When BaLaP2O8 (P-3m1) is calculated with GGA-PBEsol (remark: without LO-TO splitting), the top zone-centre optical mode is 990 cm⁻¹.